Relaxed structures from a DFT study of SiH3SiH2SiH2 adsorbed on Co/Si-terminated CoSi(100) precovered with 8.5 Cl per nm²

They can include metastable forms and reference structures, such as a clean host or a free molecule. Learned potentials proposed many of the starting structures, and made any amorphous part.

A slab (Cl10Co48H7Si51), relaxed in rev-vdW-DF2 with the first 48 atoms held:
116
Lattice="12.4992 0 0 -3.1248 9.3744 0 0 0 27.5" pbc="T T F"
Co 0 2.219 6
Co 6.25 2.219 6
Co 3.125 5.344 6
Co 9.374 5.344 6
Co 0 8.469 6
Co 6.25 8.469 6
Si 0.983 0 6.055
Si 7.232 0 6.055
Si 4.107 3.125 6.055
Si 10.357 3.125 6.055
Si 0.983 6.25 6.055
Si 7.232 6.25 6.055
Si 4.687 0.58 6.874
Si 10.937 0.58 6.874
Co 2.468 1.562 6.929
Co 8.718 1.562 6.929
Si 1.562 3.704 6.874
Si 7.812 3.704 6.874
Co -0.657 4.687 6.929
Co 5.593 4.687 6.929
Si -1.562 6.829 6.874
Si 4.687 6.829 6.874
Co 2.468 7.812 6.929
Co 8.718 7.812 6.929
Co 4.687 2.468 8.21
Co 10.937 2.468 8.21
Co 1.562 5.593 8.21
Co 7.812 5.593 8.21
Co -1.562 8.718 8.21
Co 4.687 8.718 8.21
Si 0.58 1.562 8.264
Si 6.829 1.562 8.264
Si 3.704 4.687 8.264
Si 9.954 4.687 8.264
Si 0.58 7.812 8.264
Si 6.829 7.812 8.264
Co 5.344 0 9.138
Co 11.594 0 9.138
Si 3.125 0.983 9.084
Si 9.374 0.983 9.084
Co 2.219 3.125 9.138
Co 8.469 3.125 9.138
Si 0 4.107 9.084
Si 6.25 4.107 9.084
Co -0.906 6.25 9.138
Co 5.344 6.25 9.138
Si 3.125 7.232 9.084
Si 9.374 7.232 9.084
Co 0.017 2.218 10.405
Co 6.253 2.236 10.402
Co 3.121 5.347 10.432
Co 9.395 5.347 10.405
Co -0.009 8.451 10.431
Co 6.254 8.459 10.418
Si 7.235 -0.001 10.489
Si 4.098 3.124 10.49
Si 10.36 3.104 10.474
Si 0.984 6.219 10.531
Si 7.237 6.235 10.478
Si -2.14 9.359 10.497
Si 4.654 0.58 11.314
Co 2.486 1.53 11.291
Co 8.736 1.536 11.286
Si 1.575 3.687 11.336
Si 7.829 3.671 11.31
Co -0.623 4.625 11.334
Co 5.615 4.649 11.33
Si 4.71 6.785 11.316
Co 8.75 7.783 11.31
Si 10.887 0.522 11.354
Si -1.534 6.75 11.354
Co 2.5 7.782 11.353
Co 11.001 2.42 12.562
Co 4.763 2.481 12.577
Co 7.853 5.576 12.572
Co 4.721 8.666 12.591
Si 0.626 1.529 12.691
Si 6.882 1.601 12.707
Si 9.986 4.643 12.716
Co 1.585 5.585 12.723
Si 0.589 7.879 12.679
Co -1.59 8.61 12.654
Si 3.742 4.646 12.798
Si 6.877 7.759 12.757
Co 2.273 3.022 13.411
Co 8.552 3.062 13.411
Co 5.436 6.088 13.426
Co 2.233 9.331 13.392
Co -0.892 6.072 13.549
Si 9.342 7.096 13.507
Si 3.198 7.233 13.548
Co 8.493 9.239 13.46
Si 0.068 3.824 13.682
Si 6.404 4.004 13.726
Si 3.681 1.339 14.233
Si 9.978 1.389 14.275
Cl -0.996 9.227 14.8
Cl 5.263 9.319 14.753
Cl 0.95 6.321 14.935
H 5.767 6.315 14.979
Cl 10.158 6.369 15.418
Si 4.208 6.416 15.488
Cl 5.166 0.346 15.65
Cl 11.384 0.257 15.691
Cl 2.807 2.742 15.681
Cl 9.112 2.819 15.679
Cl -0.279 3.557 15.765
Cl 6.092 3.666 15.824
H 3.589 5.108 15.823
H 7.707 6.695 17.063
H 4.612 8.933 17.529
Si 4.667 7.444 17.562
Si 6.781 6.654 18.232
H 3.593 6.94 18.474
H 6.657 5.25 18.718
H 7.33 7.511 19.326

A slab (Cl10Co48H7Si51), relaxed in rev-vdW-DF2 with the first 48 atoms held:
116
Lattice="12.4992 0 0 -3.1248 9.3744 0 0 0 27.5" pbc="T T F"
Co 0 2.219 6
Co 6.25 2.219 6
Co 3.125 5.344 6
Co 9.374 5.344 6
Co 0 8.469 6
Co 6.25 8.469 6
Si 0.983 0 6.055
Si 7.232 0 6.055
Si 4.107 3.125 6.055
Si 10.357 3.125 6.055
Si 0.983 6.25 6.055
Si 7.232 6.25 6.055
Si 4.687 0.58 6.874
Si 10.937 0.58 6.874
Co 2.468 1.562 6.929
Co 8.718 1.562 6.929
Si 1.562 3.704 6.874
Si 7.812 3.704 6.874
Co -0.657 4.687 6.929
Co 5.593 4.687 6.929
Si -1.562 6.829 6.874
Si 4.687 6.829 6.874
Co 2.468 7.812 6.929
Co 8.718 7.812 6.929
Co 4.687 2.468 8.21
Co 10.937 2.468 8.21
Co 1.562 5.593 8.21
Co 7.812 5.593 8.21
Co -1.562 8.718 8.21
Co 4.687 8.718 8.21
Si 0.58 1.562 8.264
Si 6.829 1.562 8.264
Si 3.704 4.687 8.264
Si 9.954 4.687 8.264
Si 0.58 7.812 8.264
Si 6.829 7.812 8.264
Co 5.344 0 9.138
Co 11.594 0 9.138
Si 3.125 0.983 9.084
Si 9.374 0.983 9.084
Co 2.219 3.125 9.138
Co 8.469 3.125 9.138
Si 0 4.107 9.084
Si 6.25 4.107 9.084
Co -0.906 6.25 9.138
Co 5.344 6.25 9.138
Si 3.125 7.232 9.084
Si 9.374 7.232 9.084
Co -0.001 2.209 10.421
Co 6.279 2.23 10.44
Co 9.384 5.319 10.411
Co 3.139 5.357 10.419
Co 0.026 8.483 10.4
Co 6.26 8.479 10.424
Si 0.992 0.01 10.459
Si 7.234 0.022 10.494
Si 4.107 3.119 10.487
Si 10.363 3.103 10.521
Si 0.981 6.239 10.468
Si 7.238 6.232 10.484
Si 10.975 0.549 11.296
Si 4.704 0.552 11.336
Co 2.514 1.528 11.332
Si 7.84 3.702 11.324
Co -0.635 4.663 11.291
Si -1.535 6.799 11.274
Si 4.706 6.82 11.296
Co 8.745 7.747 11.294
Co 8.714 1.573 11.441
Si 1.507 3.64 11.366
Co 5.598 4.69 11.391
Co 2.45 7.802 11.372
Co -1.546 8.714 12.504
Co 4.71 2.427 12.582
Co 1.583 5.565 12.554
Co 7.845 5.61 12.606
Co 4.673 8.696 12.571
Co 10.918 2.391 12.669
Si 3.688 4.639 12.73
Si 10.03 4.67 12.719
Si 6.834 7.762 12.747
Si 0.545 7.855 12.74
Si 0.63 1.515 12.757
Si 6.819 1.503 12.846
Co 2.272 3.015 13.443
Co -0.877 6.199 13.407
Co 8.493 9.231 13.366
Si 9.499 0.761 13.52
Si 6.272 3.952 13.488
Si 3.161 7.051 13.456
Si 9.541 7.153 13.515
Co 8.423 3.168 13.568
Co 5.31 6.263 13.59
Co 2.204 9.348 13.626
Si 3.144 0.874 13.724
Si 0.514 4.546 14.274
Cl -0.911 2.975 14.826
Cl 8.602 4.66 15.213
Cl 5.337 4.66 15.315
Cl 5.621 7.641 15.315
Cl 2.315 7.669 15.338
Cl 8.883 8.095 15.393
Cl 8.944 1.44 15.462
H 6.577 2.332 15.459
Cl 2.403 0.279 15.645
Si 5.459 1.349 15.578
Cl 2.038 3.748 15.659
Cl -0.49 5.997 15.678
H 4.287 2.239 15.814
Si 5.906 0.439 17.699
H 4.025 8.985 17.744
H 7.432 3.143 18.342
H 1.64 9.021 18.251
H 5.039 3.337 18.696
Si 6.226 2.448 18.885
H 6.419 2.205 20.346

A slab (Cl10Co48H7Si51), relaxed in rev-vdW-DF2 with the first 48 atoms held:
116
Lattice="12.4992 0 0 -3.1248 9.3744 0 0 0 27.5" pbc="T T F"
Co 0 2.219 6
Co 6.25 2.219 6
Co 3.125 5.344 6
Co 9.374 5.344 6
Co 0 8.469 6
Co 6.25 8.469 6
Si 0.983 0 6.055
Si 7.232 0 6.055
Si 4.107 3.125 6.055
Si 10.357 3.125 6.055
Si 0.983 6.25 6.055
Si 7.232 6.25 6.055
Si 4.687 0.58 6.874
Si 10.937 0.58 6.874
Co 2.468 1.562 6.929
Co 8.718 1.562 6.929
Si 1.562 3.704 6.874
Si 7.812 3.704 6.874
Co -0.657 4.687 6.929
Co 5.593 4.687 6.929
Si -1.562 6.829 6.874
Si 4.687 6.829 6.874
Co 2.468 7.812 6.929
Co 8.718 7.812 6.929
Co 4.687 2.468 8.21
Co 10.937 2.468 8.21
Co 1.562 5.593 8.21
Co 7.812 5.593 8.21
Co -1.562 8.718 8.21
Co 4.687 8.718 8.21
Si 0.58 1.562 8.264
Si 6.829 1.562 8.264
Si 3.704 4.687 8.264
Si 9.954 4.687 8.264
Si 0.58 7.812 8.264
Si 6.829 7.812 8.264
Co 5.344 0 9.138
Co 11.594 0 9.138
Si 3.125 0.983 9.084
Si 9.374 0.983 9.084
Co 2.219 3.125 9.138
Co 8.469 3.125 9.138
Si 0 4.107 9.084
Si 6.25 4.107 9.084
Co -0.906 6.25 9.138
Co 5.344 6.25 9.138
Si 3.125 7.232 9.084
Si 9.374 7.232 9.084
Co 0.005 2.221 10.401
Co 6.255 2.234 10.402
Co 3.149 5.358 10.404
Co 9.398 5.354 10.412
Co -0.005 8.456 10.436
Co 6.256 8.463 10.427
Si 4.103 3.119 10.486
Si 10.353 3.102 10.482
Si 0.986 6.237 10.494
Si 7.239 6.245 10.485
Si -2.146 9.35 10.522
Si 4.107 9.369 10.501
Si 4.642 0.572 11.328
Co 2.48 1.525 11.3
Co 8.732 1.536 11.291
Si 1.584 3.663 11.306
Si 7.828 3.672 11.312
Co -0.622 4.617 11.331
Co 5.612 4.647 11.325
Si -1.523 6.766 11.337
Si 4.712 6.783 11.329
Co 2.481 7.793 11.342
Co 8.76 7.772 11.346
Si 10.885 0.527 11.366
Co 11.015 2.444 12.568
Co 4.767 2.483 12.574
Co 1.606 5.551 12.566
Co 7.853 5.57 12.558
Co 4.687 8.64 12.607
Si 0.626 1.56 12.701
Si 6.882 1.599 12.713
Si 9.992 4.685 12.744
Co -1.608 8.588 12.688
Si 3.748 4.673 12.799
Si 0.605 7.813 12.789
Si 6.888 7.753 12.786
Co 2.304 3.054 13.406
Co 8.56 3.072 13.413
Co -0.768 6.062 13.435
Co 5.441 6.086 13.439
Co 2.216 9.326 13.401
Co 8.495 9.258 13.441
Si 3.096 7.173 13.541
Si 0.152 3.921 13.702
Si 6.412 4.01 13.735
Si 9.391 7.05 13.659
Si 3.678 1.355 14.241
Si 9.978 1.417 14.289
Cl 5.247 9.338 14.744
Cl -1.107 9.364 14.78
H 5.702 6.321 15.007
Cl 0.267 6.682 15.285
Si 4.124 6.399 15.47
Cl 5.131 0.346 15.652
Cl 11.337 0.331 15.674
Cl 2.837 2.782 15.68
Cl 9.102 2.861 15.674
Cl 9.18 6.575 15.71
Cl -0.263 3.584 15.75
Cl 6.085 3.667 15.822
H 3.531 5.086 15.818
H 4.784 8.883 17.523
Si 4.376 7.45 17.565
H 7.245 6.175 18.094
H 3.014 7.34 18.176
Si 5.918 6.144 18.771
H 5.422 4.739 18.85
H 6.048 6.698 20.152

A slab (Cl10Co48H7Si51), relaxed in rev-vdW-DF2 with the first 48 atoms held:
116
Lattice="12.4992 0 0 -3.1248 9.3744 0 0 0 27.5" pbc="T T F"
Co 0 2.219 6
Co 6.25 2.219 6
Co 3.125 5.344 6
Co 9.374 5.344 6
Co 0 8.469 6
Co 6.25 8.469 6
Si 0.983 0 6.055
Si 7.232 0 6.055
Si 4.107 3.125 6.055
Si 10.357 3.125 6.055
Si 0.983 6.25 6.055
Si 7.232 6.25 6.055
Si 4.687 0.58 6.874
Si 10.937 0.58 6.874
Co 2.468 1.562 6.929
Co 8.718 1.562 6.929
Si 1.562 3.704 6.874
Si 7.812 3.704 6.874
Co -0.657 4.687 6.929
Co 5.593 4.687 6.929
Si -1.562 6.829 6.874
Si 4.687 6.829 6.874
Co 2.468 7.812 6.929
Co 8.718 7.812 6.929
Co 4.687 2.468 8.21
Co 10.937 2.468 8.21
Co 1.562 5.593 8.21
Co 7.812 5.593 8.21
Co -1.562 8.718 8.21
Co 4.687 8.718 8.21
Si 0.58 1.562 8.264
Si 6.829 1.562 8.264
Si 3.704 4.687 8.264
Si 9.954 4.687 8.264
Si 0.58 7.812 8.264
Si 6.829 7.812 8.264
Co 5.344 0 9.138
Co 11.594 0 9.138
Si 3.125 0.983 9.084
Si 9.374 0.983 9.084
Co 2.219 3.125 9.138
Co 8.469 3.125 9.138
Si 0 4.107 9.084
Si 6.25 4.107 9.084
Co -0.906 6.25 9.138
Co 5.344 6.25 9.138
Si 3.125 7.232 9.084
Si 9.374 7.232 9.084
Co -0.006 2.235 10.434
Co 6.253 2.216 10.438
Co 3.126 5.335 10.397
Co 9.348 5.324 10.441
Co 0.039 8.479 10.398
Co 6.267 8.473 10.409
Si 0.986 0.017 10.458
Si 4.104 3.086 10.515
Si 10.35 3.098 10.534
Si 7.232 6.233 10.519
Si 0.988 6.253 10.45
Si 4.111 9.368 10.486
Si 4.697 0.555 11.342
Si 10.943 0.6 11.316
Co 2.504 1.529 11.341
Co 8.754 1.523 11.347
Si 1.571 3.661 11.338
Co 5.621 4.625 11.317
Co -0.67 4.671 11.333
Si -1.545 6.808 11.281
Si 4.685 6.794 11.277
Co 2.482 7.788 11.32
Co 8.738 7.775 11.308
Si 7.841 3.686 11.351
Co 1.585 5.612 12.521
Co -1.512 8.701 12.487
Co 4.696 8.642 12.569
Si 6.888 1.462 12.743
Co 4.753 2.446 12.707
Si 3.664 4.765 12.691
Si 9.959 4.757 12.737
Si 6.823 7.856 12.722
Si 0.638 1.54 12.766
Co 11.03 2.537 12.758
Co 7.895 5.721 12.806
Si 0.613 7.77 12.78
Co 8.503 9.323 13.341
Si 6.354 4.013 13.44
Co 5.382 6.08 13.389
Co 2.276 3.05 13.523
Co 8.498 3.032 13.526
Si 0.137 4.15 13.54
Co -0.885 6.179 13.504
Co 2.273 9.24 13.471
Si 9.544 7.256 13.567
Si 3.144 0.711 13.663
Si 9.422 0.741 13.681
Si 3.249 7.094 13.735
Cl 4.107 3.143 14.881
Cl 10.364 3.153 14.907
H 5.325 5.954 14.958
Si 6.988 6.321 15.007
H 6.719 7.75 15.303
Cl 7.162 3.159 15.355
Cl 0.978 3.399 15.412
Cl 9.111 8.429 15.409
Cl 5.731 0.266 15.549
Cl 2.562 0.421 15.654
Cl 9 0.472 15.747
Cl -0.885 6.233 15.669
Cl 2.752 6.439 15.681
H 8.878 4.713 17.14
Si 7.69 5.613 17.153
H 5.333 3.478 17.719
H 8.071 6.908 17.804
H 4.738 5.78 18.247
Si 5.824 4.758 18.307
H 6.212 4.531 19.731

A slab (Cl10Co48H7Si51), relaxed in rev-vdW-DF2 with the first 48 atoms held:
116
Lattice="12.4992 0 0 -3.1248 9.3744 0 0 0 27.5" pbc="T T F"
Co 0 2.219 6
Co 6.25 2.219 6
Co 3.125 5.344 6
Co 9.374 5.344 6
Co 0 8.469 6
Co 6.25 8.469 6
Si 0.983 0 6.055
Si 7.232 0 6.055
Si 4.107 3.125 6.055
Si 10.357 3.125 6.055
Si 0.983 6.25 6.055
Si 7.232 6.25 6.055
Si 4.687 0.58 6.874
Si 10.937 0.58 6.874
Co 2.468 1.562 6.929
Co 8.718 1.562 6.929
Si 1.562 3.704 6.874
Si 7.812 3.704 6.874
Co -0.657 4.687 6.929
Co 5.593 4.687 6.929
Si -1.562 6.829 6.874
Si 4.687 6.829 6.874
Co 2.468 7.812 6.929
Co 8.718 7.812 6.929
Co 4.687 2.468 8.21
Co 10.937 2.468 8.21
Co 1.562 5.593 8.21
Co 7.812 5.593 8.21
Co -1.562 8.718 8.21
Co 4.687 8.718 8.21
Si 0.58 1.562 8.264
Si 6.829 1.562 8.264
Si 3.704 4.687 8.264
Si 9.954 4.687 8.264
Si 0.58 7.812 8.264
Si 6.829 7.812 8.264
Co 5.344 0 9.138
Co 11.594 0 9.138
Si 3.125 0.983 9.084
Si 9.374 0.983 9.084
Co 2.219 3.125 9.138
Co 8.469 3.125 9.138
Si 0 4.107 9.084
Si 6.25 4.107 9.084
Co -0.906 6.25 9.138
Co 5.344 6.25 9.138
Si 3.125 7.232 9.084
Si 9.374 7.232 9.084
Co 0.008 2.225 10.404
Co 6.252 2.228 10.401
Co 3.159 5.36 10.406
Co 9.394 5.359 10.414
Co -0.003 8.454 10.435
Co 6.247 8.457 10.439
Si 4.107 3.112 10.479
Si 10.35 3.113 10.476
Si 7.236 6.243 10.491
Si 0.994 6.252 10.472
Si -2.145 9.35 10.525
Si 4.105 9.359 10.518
Si 4.635 0.548 11.344
Si 10.884 0.545 11.347
Co 2.479 1.53 11.294
Co 8.723 1.535 11.3
Si 1.6 3.662 11.297
Si 7.823 3.675 11.307
Co -0.638 4.641 11.344
Co 5.612 4.64 11.335
Si -1.533 6.792 11.316
Si 4.728 6.785 11.336
Co 2.512 7.785 11.345
Co 8.751 7.777 11.356
Co 1.609 5.565 12.518
Co 4.742 2.462 12.569
Co 11.007 2.463 12.557
Co 7.83 5.571 12.57
Si 0.634 1.534 12.705
Si 6.859 1.584 12.705
Co -1.611 8.587 12.697
Co 4.641 8.623 12.68
Si 3.742 4.677 12.779
Si 9.964 4.708 12.766
Si 0.628 7.767 12.759
Si 6.869 7.782 12.779
Co 2.285 3.044 13.424
Co 8.542 3.087 13.408
Co -0.813 6.114 13.442
Co 2.219 9.29 13.414
Co 8.481 9.29 13.415
Si 0.145 3.948 13.522
Co 5.429 6.099 13.468
Si 3.138 7.078 13.62
Si 6.376 3.97 13.719
Si 9.395 7.057 13.669
Si 3.645 1.373 14.262
Si 9.95 1.438 14.26
Cl 8.348 0.032 14.769
Cl -1.02 9.253 14.829
H -0.611 6.553 14.984
Si -0.521 5.012 15.535
Cl 5.811 6.544 15.528
Cl 5.067 0.395 15.645
Cl 2.602 6.639 15.623
Cl 11.432 0.609 15.651
Cl 2.677 2.848 15.69
Cl 9.035 2.882 15.669
Cl 5.954 3.463 15.726
Cl 9.067 6.836 15.744
H 10.613 4.672 15.989
Si 0.546 5.088 17.623
H 2.021 4.923 17.711
H 0.3 8.262 17.764
H -0.119 3.941 18.322
H -1.697 7.12 18.563
Si -0.205 7.111 18.567
H 0.287 7.229 19.972

A slab (Cl10Co48H7Si51), relaxed in rev-vdW-DF2 with the first 48 atoms held:
116
Lattice="12.4992 0 0 -3.1248 9.3744 0 0 0 27.5" pbc="T T F"
Co 0 2.219 6
Co 6.25 2.219 6
Co 3.125 5.344 6
Co 9.374 5.344 6
Co 0 8.469 6
Co 6.25 8.469 6
Si 0.983 0 6.055
Si 7.232 0 6.055
Si 4.107 3.125 6.055
Si 10.357 3.125 6.055
Si 0.983 6.25 6.055
Si 7.232 6.25 6.055
Si 4.687 0.58 6.874
Si 10.937 0.58 6.874
Co 2.468 1.562 6.929
Co 8.718 1.562 6.929
Si 1.562 3.704 6.874
Si 7.812 3.704 6.874
Co -0.657 4.687 6.929
Co 5.593 4.687 6.929
Si -1.562 6.829 6.874
Si 4.687 6.829 6.874
Co 2.468 7.812 6.929
Co 8.718 7.812 6.929
Co 4.687 2.468 8.21
Co 10.937 2.468 8.21
Co 1.562 5.593 8.21
Co 7.812 5.593 8.21
Co -1.562 8.718 8.21
Co 4.687 8.718 8.21
Si 0.58 1.562 8.264
Si 6.829 1.562 8.264
Si 3.704 4.687 8.264
Si 9.954 4.687 8.264
Si 0.58 7.812 8.264
Si 6.829 7.812 8.264
Co 5.344 0 9.138
Co 11.594 0 9.138
Si 3.125 0.983 9.084
Si 9.374 0.983 9.084
Co 2.219 3.125 9.138
Co 8.469 3.125 9.138
Si 0 4.107 9.084
Si 6.25 4.107 9.084
Co -0.906 6.25 9.138
Co 5.344 6.25 9.138
Si 3.125 7.232 9.084
Si 9.374 7.232 9.084
Co -0.007 2.222 10.41
Co 6.272 2.222 10.419
Co 3.154 5.349 10.387
Si 0.989 6.261 10.446
Co -0.009 8.465 10.418
Co 6.251 8.482 10.404
Si 7.225 0.025 10.477
Si 4.128 3.11 10.477
Si 10.338 3.109 10.525
Co 9.358 5.332 10.45
Si 7.231 6.221 10.534
Si -2.138 9.351 10.508
Si 10.941 0.588 11.277
Co 2.498 1.568 11.287
Si 1.597 3.694 11.26
Co -0.654 4.64 11.332
Co 5.633 4.63 11.348
Si -1.575 6.776 11.298
Si 4.695 6.785 11.308
Co 2.466 7.817 11.32
Si 4.633 0.528 11.39
Co 8.746 1.538 11.386
Si 7.821 3.675 11.357
Co 8.715 7.774 11.379
Co 1.627 5.6 12.501
Co 4.67 8.692 12.536
Co 4.716 2.409 12.591
Si 0.706 1.532 12.654
Co 11.021 2.422 12.721
Si 3.747 4.69 12.714
Co 7.858 5.567 12.721
Si 0.604 7.753 12.729
Si 6.799 7.92 12.712
Co -1.564 8.591 12.654
Si 6.841 1.501 12.908
Si 9.967 4.649 12.855
Co -0.863 6.096 13.441
Co 8.52 9.353 13.39
Co 8.497 2.986 13.498
Co 2.311 3.126 13.475
Si 0.118 4.044 13.452
Co 5.354 6.177 13.472
Si 3.166 7.127 13.525
Si 6.27 3.874 13.635
Co 2.228 9.275 13.6
Si 9.39 0.786 13.715
Si 9.496 7.184 13.764
Si 3.607 1.478 14.396
H 2.719 3.883 14.711
Cl -1.048 9.301 14.712
Cl 7.156 6.345 14.783
Si 11.696 1.712 14.919
H -0.792 6.63 14.871
H 11.842 0.049 14.972
Cl 6.51 0.871 15.235
Cl 1.481 7.917 15.277
Si 1.148 2.901 15.359
Cl 4.12 6.458 15.388
Si -0.374 5.138 15.527
Cl 8.816 3.546 15.575
Cl 9.238 0.007 15.73
Cl 5.683 3.803 15.662
H 10.77 2.034 16.031
Cl 9.595 7.195 15.98
H 0.78 5.645 16.314
H -1.463 4.633 16.39
Cl 3.691 1.588 16.532
H 1.454 3.31 16.759

A slab (Cl10Co48Si48), relaxed in rev-vdW-DF2 with the first 48 atoms held:
106
Lattice="12.4992 0 0 -3.1248 9.3744 0 0 0 27.5" pbc="T T F"
Co 0 2.219 6
Co 6.25 2.219 6
Co 3.125 5.344 6
Co 9.374 5.344 6
Co 0 8.469 6
Co 6.25 8.469 6
Si 0.983 0 6.055
Si 7.232 0 6.055
Si 4.107 3.125 6.055
Si 10.357 3.125 6.055
Si 0.983 6.25 6.055
Si 7.232 6.25 6.055
Si 4.687 0.58 6.874
Si 10.937 0.58 6.874
Co 2.468 1.562 6.929
Co 8.718 1.562 6.929
Si 1.562 3.704 6.874
Si 7.812 3.704 6.874
Co -0.657 4.687 6.929
Co 5.593 4.687 6.929
Si -1.562 6.829 6.874
Si 4.687 6.829 6.874
Co 2.468 7.812 6.929
Co 8.718 7.812 6.929
Co 4.687 2.468 8.21
Co 10.937 2.468 8.21
Co 1.562 5.593 8.21
Co 7.812 5.593 8.21
Co -1.562 8.718 8.21
Co 4.687 8.718 8.21
Si 0.58 1.562 8.264
Si 6.829 1.562 8.264
Si 3.704 4.687 8.264
Si 9.954 4.687 8.264
Si 0.58 7.812 8.264
Si 6.829 7.812 8.264
Co 5.344 0 9.138
Co 11.594 0 9.138
Si 3.125 0.983 9.084
Si 9.374 0.983 9.084
Co 2.219 3.125 9.138
Co 8.469 3.125 9.138
Si 0 4.107 9.084
Si 6.25 4.107 9.084
Co -0.906 6.25 9.138
Co 5.344 6.25 9.138
Si 3.125 7.232 9.084
Si 9.374 7.232 9.084
Co -0.002 2.219 10.406
Co 6.262 2.217 10.407
Co 3.141 5.35 10.405
Co 9.405 5.356 10.408
Co -0.007 8.464 10.44
Co 6.258 8.459 10.43
Si 4.107 3.099 10.48
Si 10.355 3.104 10.483
Si 0.979 6.248 10.482
Si 7.247 6.255 10.471
Si -2.144 9.356 10.525
Si 4.114 9.364 10.501
Co 2.484 1.526 11.311
Co 8.732 1.542 11.294
Si 1.572 3.663 11.296
Si 7.846 3.678 11.29
Co -0.639 4.625 11.337
Co 5.615 4.641 11.31
Si -1.525 6.783 11.345
Si 4.713 6.795 11.309
Co 2.48 7.795 11.334
Co 8.77 7.788 11.346
Si 10.883 0.538 11.364
Si 4.648 0.551 11.364
Co 7.845 5.593 12.535
Co 4.78 2.474 12.593
Co 10.984 2.451 12.585
Co 1.575 5.564 12.554
Co 4.702 8.642 12.638
Si 6.899 1.543 12.714
Si 0.608 1.569 12.701
Si 3.709 4.682 12.703
Co -1.587 8.622 12.709
Si 9.972 4.691 12.755
Si 0.619 7.812 12.813
Si 6.884 7.75 12.763
Co 2.296 3.089 13.4
Co 8.498 3.082 13.44
Co -0.782 6.084 13.44
Co 8.472 9.282 13.442
Si 6.387 4.01 13.506
Co 5.311 6.146 13.454
Si 3.164 7.102 13.469
Co 2.265 9.272 13.469
Si 0.13 3.928 13.682
Si 9.395 7.088 13.661
Si 9.887 1.414 14.3
Si 3.729 1.457 14.3
Cl 2.06 0.097 14.808
Cl 5.259 9.242 14.839
Cl 0.316 6.761 15.25
Cl 5.758 4.961 15.42
Cl 11.328 0.433 15.667
Cl 5.17 0.491 15.693
Cl 8.893 2.875 15.703
Cl 2.931 2.993 15.668
Cl -0.336 3.652 15.727
Cl 9.194 6.63 15.712
